Calculated properties

According to a mean-field microkinetic model on optB88-vdW//rev-vdW-DF2 (worse than guessing on published processes), ABC-type thermal ALD of Ir on Ir(111) (A = Ir(EtCp)(cod), B = O2, C = H2) (doses: 10 Pa for 2 s then 100 Pa for 10 s then 100 Pa for 10 s, with 5 s purges, cod: 1,5-cyclooctadiene) (remark: this model missed its lab check; the model has no sink for the precursor's carbon, so any that stays limits growth; etching; that may be false, as this functional puts deposition too far uphill; the outcome rests on a by-product's vapour pressure, which is very unsure; etching may be this functional's error) has a net number of Ir atoms deposited per unit area per cycle at 400 °C of -0.72 atoms/nm².
According to a mean-field microkinetic model on r2SCAN+rVV10//rev-vdW-DF2 (worse than guessing on published processes), thermal ALD of IrSi on Si-terminated IrSi(011) (axes b < a < c) from IrF6, then Si3H8 (doses: 10 Pa for 2 s then 100 Pa for 10 s, with 5 s purges) (remark: this model missed its lab check; some by-products' volatility is assumed; saturation is unsure, as dense layers rebuild the surface; self-limited growth; the amount may depend on the film's assumed reach) has a net number of Ir atoms deposited per unit area per cycle at 100 °C of 1.9 atoms/nm² and a net number of Si atoms deposited per unit area per cycle at 100 °C of 1.9 atoms/nm².